Calculated properties

Within AMSET without the carriers' screening of phonons (r²SCAN's bands fitted to HSE06's, with spin-orbit coupling), Cu2CdSiTe2S2 (space group C2) is found to have a mobility with 10¹⁹ electrons per cm³ at 600 K by AMSET of 119 cm²/(V s).